DFT results

compound	symmetry	method	DOS near E_F (about ±0.2 eV) [states/eV per atom]	mean Fermi velocity ⟨v_F⟩ [10⁵ m/s]	spin polarization P close to the Fermi level [%]	maximum site-projected spin moment [Bohr magnetons]
CoPdNi2	P-6m2	r²SCAN	1.038	3.273	-69.19	1.999